Computed values

When *CH2CH → *CH2 + *CH on the Al-terminated (110) facet of Al3Ti is calculated with rev-vdW-DF2, the transition-state C–C bond length for the bond being broken is 2.15 angstrom, the transition-state imaginary-mode wavenumber with immobile slab atoms, sign dropped is 375 1/cm, the q_ads(TS), net Bader charge is -2.73 e and the zero-point energy correction to the forward activation energy is -0.10 eV.

We ran r2SCAN+rVV10//rev-vdW-DF2 on the dissociation of adsorbed CH3C(CH2)CH3 into adsorbed CH3C(CH2)CH2 and H on Ru(10-11) (remark: not checked against measurements) and found that its ΔE of reaction with adsorbates at infinite separation is -0.77 eV.

When the aqueous cleavage of the Si-O bond of Si(OH)3-OB(OH)2 (a cluster model of borosilicate glass) by acid hydrolysis with H3O⁺ (3 further explicit waters, etchant at 1 mol/L, associative path) is calculated with PBE0-D3(BJ)/SMD//B3LYP-D4 (remark: this method missed its lab check; probably too high, as the hydronium must stay beside the bond), the Gibbs free energy of association of the separated reactants into the reactant complex at 25 °C is 24.4 kJ mol⁻¹, the Gibbs free energy of the first transition state (Si-O bond formation and H transfer) relative to the separated reactants at 25 °C is 83.6 kJ mol⁻¹, the G(adduct intermediate) − G(separated reactants) at 25 °C is 69.8 kJ mol⁻¹, the Gibbs energy of the Si–O cleavage/H-transfer transition state TS2 at 25 °C relative to the reactants at infinite separation is 82.1 kJ mol⁻¹ and the G(product complex) − G(separated reactants) at 25 °C is 29.7 kJ mol⁻¹.

We ran LAK + Landauer transport on the Mo/Mo via interface, bcc (110) on both sides, with 7.1 Si atoms/nm² at the interface (layers listed bottom to top, close-packed directions aligned) (remark: the same calculation in r2SCAN missed its lab check on sharp joins of pure metals; an idealized interface; a lower structure may exist) and found that its AR is 1.30 fΩ m², its mean electron reflection probability is 59.1 % and its Landauer conductance per unit area is 0.4563 ×10¹⁵ S/m².

When the H_{i} defect in B3 AlAs (in the q = +1 charge state) is calculated with r2SCAN (remark: such values missed their lab check, which had only other elements), the initial-state Al 2p core-level shift ΔE_B with respect to the perfect crystal for the atom at 1.8 Å from the defect centre is 0.80 eV, the Al 2p ΔBE (initial state, defective minus perfect crystal, 3-atom average at 3.2 Å from the defect center) is 0.37 eV and the initial-state Al 2p core-level shift ΔE_B with respect to the perfect crystal for the atom at 4.2 Å from the defect centre is 0.34 eV.

When ClF3 on Si(100)(2×1) with a single OH and a single H on each dimer, the OH groups aligned on one side of the row (molecular adsorption, coverage 0.85 nm⁻²) is calculated with r2SCAN+rVV10 (remark: at best metastable, as a reacted form is lower in r2SCAN+rVV10), the net Bader charge of the adsorbate is -0.20 e and the vacuum level shift upon adsorption is 0.56 eV.

We ran transition-state theory on rev-vdW-DF2//r2SCAN+rVV10 on the reaction Hf(NMe2)4 → C8H23HfN4* + H* (by C-H scission; Hf(NMe2)4 = tetrakis(dimethylamido)hafnium) at a full inhibitor layer of bis(dimethylamino)dimethylsilane (bound by SiMe2(NMe2)2 → SiC6H17N2* + ½ H2; 1.2 per nm²) on clean Pt(111) surface (1.67 nm² supercell, gas pressure 10 Pa) (remark: not checked against measurements; an unconfirmed saddle; other bonds change too; with estimated vibrations) and found that its Arrhenius activation energy E_a with the adsorbed state as initial state, T = 250 °C is 0.61 eV, its log k (base 10, k in s⁻¹) for the surface reaction from the adsorbed state at 250 °C is 7.3, its log10 k_r (reverse reaction, k_r in s⁻¹) at 250 °C is 5.2 and its log10 γ (γ = reaction probability per collision) at 250 °C is -6.2.

When an In atom (bonded to 6 O; to 5 O without the defect; 3.92 Å from the defect) at an O vacancy (charge +2; the missing O was bonded to 2 Ga and 1 Zn; nearest metals Ga at 1.9 Å, Zn at 1.9 Å, Ga at 2.0 Å, Zn at 3.2 Å and Zn at 3.3 Å) in amorphous InGaZnO4 (cooled at 3 K/ps) is calculated with HSE06 on r2SCAN geometries (remark: such values missed their lab check, which had only other elements; a learned potential made the glass), the ¹¹⁵In quadrupolar coupling constant C_Q is 188 MHz.

We ran HSE06 on the Au_{i} defect in 4H-SiC (remark: a lower state may be missing; a further charge may be stable; this method missed its lab check) and found that its minimum stable charge q_min is -1 e.

We ran r2SCAN ΔSCF on r2SCAN+rVV10 geometries on a Mo atom (in ClMoO2; bonded to 2 O and Cl, and to 2 O of the surface) of the adsorbed product of the step MoO2Cl2 → MoO2Cl* + Cl* on clean monoclinic HfO2(-111) surface (surface coverage 0.76 nm⁻²) (remark: its lab check passed, but had no case like this; its calibration, in a metal, may not carry over; the product may have lower forms; less sure, as electrons probably drifted into a level that the hole pulls down; functionals disagree widely; less sure for a transition metal in a compound) and found that its Mo 3d5/2 core-level binding energy (CLBE, from the surface's pre-adsorption vacuum level, aligned to one measured peak) is 238.10 eV.

When the reaction C5H15N2Si* + H* → CH4 + C4H12N2Si* at a full inhibitor layer of tris(dimethylamino)(methyl)silane (bound by SiMe(NMe2)3 + H* → SiC5H15N2* + C2H7N; 1.4 per nm²) on a-SiO2 slab with 4.1 surface OH per nm² (lateral cell area: 1.45 nm²) is calculated with transition-state theory on rev-vdW-DF2//r2SCAN+rVV10 (remark: r2SCAN+rVV10 missed its lab check on layers' densities and losses; one patch of a glass that a learned potential made; the saddle may be that of another motion; the slab has a lower form), the log10 of the net turnover frequency in s⁻¹ at 150 °C, neglecting competing reactions is -17.0, the log10 of the net turnover frequency in s⁻¹ at 250 °C, neglecting competing reactions is -11.1, the log10 of the net turnover frequency in s⁻¹ at 350 °C, neglecting competing reactions is -7.1 and the log10 of the net turnover frequency in s⁻¹ at 450 °C, neglecting competing reactions is -4.1.

We ran B3LYP-D4/C-PCM on the second transition state in the aqueous cleavage of the Al-O bond of Al(OH)2(H2O)-OSi(OH)3 (a cluster model of a silicate of Al) by acetic acid (3 further explicit waters, etchant at 1 mol/L, a path on which the metal first binds the new group; at this point: H transfer) and found that its Al–O distance to the leaving group is 1.898 angstrom and its modulus of the imaginary frequency ω_i is 588 1/cm.

We ran LAK on r2SCAN geometries on a Ga atom (bonded to 4 O; 3.25 Å from the defect) at interstitial H (charge -1; as H on metal; nearest metals Ga at 1.5 Å, Ga at 2.0 Å, Ga at 3.2 Å, Zn at 3.3 Å and Ga at 3.6 Å) in amorphous Ga-Zn-O with Ga:Zn = 5:1 (remark: such values missed their lab check; a learned potential made the glass; usually not the lowest form at this charge; includes a lasting rearrangement of the glass) and found that its C_Q(⁷¹Ga) is -24.5 MHz.

We ran ωB97M-V/SMD//B3LYP-D4 on the third transition state in the aqueous cleavage of the Si-O bond of Si(CH3)(OH)2-OSi(OH)3 (a cluster model of a low-k organosilicate) by HF with H3O⁺ (3 further explicit waters, etchant at 1 mol/L, its parts already together, associative path; at this point: H transfer) and found that its Wiberg bond index (WBI) for the Si-O bond to the departing group is 0.31, its intrinsic atomic orbital (IAO) charge on the Si center is 1.85 e and its leaving O atom charge (IAO) is -0.87 e.

When an O atom (bonded to 1 In, 1 Ga and 1 Zn; 2.63 Å from the defect) at an O vacancy holding two H (charge +2; as one H on metal and a hydroxyl; the missing O was bonded to 1 In, 1 Ga and 2 Zn; nearest metals Ga at 1.7 Å, Zn at 2.1 Å, Zn at 2.3 Å, In at 2.8 Å and Ga at 3.5 Å) in amorphous 1:3:2 indium-gallium-zinc oxide is calculated with HSE06 on r2SCAN geometries (remark: such values missed their lab check; a learned potential made the glass), the ¹⁷O C_Q is 5.40 MHz.

When the gas-phase dissociative electron attachment e⁻ + SnMeBr3 → SnMeBr2⁻ + Br is calculated with PBE0-D3(BJ)//ωB97X-D3(BJ) (remark: not checked against measurements), the thermochemical threshold E_th(0 K) is 0.11 eV.

We ran harmonic transition-state theory on rev-vdW-DF2 on the elementary step Ti(NH2)F4* → Ti(NH2)F3* + F* at the N/Ti-terminated (100) surface of TiN (remark: this method missed its lab check on barriers) and found that its log10 k_f(200 °C) in s⁻¹ is -1.4, its log10 k_f(300 °C) in s⁻¹ is 1.1, its log10 k_f(400 °C) in s⁻¹ is 2.8 and its lg(k_rev/s⁻¹) at 300 °C, site-normalised, unit coverages is 0.6.

We ran r2SCAN+rVV10 on t-Hf0.5Zr0.5O2:Sc (P42/nmc) with 6.25% Sc on the cation sublattice and 1.56% charge-compensating V_O on the O sublattice (zero external stress, random alloy modelled by one Hf15Zr15Sc2O63 SQS) (remark: not checked against measurements) and found that its mean optical dielectric constant is 4.91.

We ran ωB97X-D3(BJ) on gaseous [(LiCl)2]⁺ (doublet, cation of: lithium chloride dimer) and found that its Hirshfeld partial charge on each lithium atom is 0.60 e, its Hirshfeld partial charge on each chlorine atom is -0.10 e, its Hirshfeld spin population per Li atom is 0.01 and its Hirshfeld spin population per Cl atom is 0.49.

When the F⁻-assisted hydrolysis of the Si–Si bond in the silicon cluster model Si(OH)3-SiH3 in aqueous solution (3 extra explicit H2O, [etchant] = 1 M, associative alternative to the lowest pathway found) is calculated with ωB97M-V/C-PCM//B3LYP-D4 (remark: this method missed its lab check), the effective activation Gibbs energy at 25 °C (maximum rise above the lowest preceding minimum, reactants included) is 70.2 kJ mol⁻¹.

When the reaction Zr(NH3)* + 4 F* → Zr vacancy + ZrF4(NH3)(g) at a top Zr atom (originally bonded to already come out onto the surface, 6.4 Å from its site, and has 6 F) on fluorinated monoclinic ZrO2(-111), with 18.0 F per nm² (in a rebuilt form of the surface, 1.33 nm² cell) is calculated with ωB97M-V//r2SCAN+rVV10 (remark: not checked against measurements; includes a rearrangement of the surface; the surface has many rebuilt forms, and lower ones may exist; the surface is metastable, as it has a lower form), the energy cost of releasing the etch product from the surface into the gas phase is 2.93 eV.

We ran r2SCAN+rVV10//rev-vdW-DF2 on *ScCl3 + *AlH2 → *AlH2Cl + *ScCl2 on the mixed Al/Sc-terminated Al3Sc(111) surface (remark: the same calculation in rev-vdW-DF2 missed its lab check; the saddle is only one stage's, and another may be higher; DFT didn't follow the whole path; the top lies below the separated reactants or products) and found that its ΔE‡ from the separately adsorbed reactants is 0.65 eV.

We ran PBEsol on a kink in a step parallel to the [011] direction on the (100) facet of Cu (Fm-3m) (non-reconstructed (29 -5 3) vicinal model, 10.1 Å between kinks, 9.1 Å terraces, Cu site with CN = 6 for r_cut = 3.03 Å) and found that its z − z_bulk (z along the outward normal of the vicinal surface) is -0.15 angstrom, its mean bond-length relaxation (d − d_bulk)/d_bulk is -2.9 % and its ε_d − E_F (occupied states only) is -2.33 eV.

When Ca substituting for Al at the 180° domain wall on (10-10) in wurtzite AlN (IDB* boundary (zigzag), defect carrying charge -1, sheet density of one defect per 93 Å²) is calculated with r2SCAN+rVV10, the shortest bond length of Ca at its most favourable position at the domain wall is 2.16 angstrom, the Bader partial charge of the calcium atom at its most favorable site at the domain wall is 1.41 e, the min. Ca bond length (preferred domain) is 2.18 angstrom and the Bader charge of Ca in its preferred domain is 1.41 e.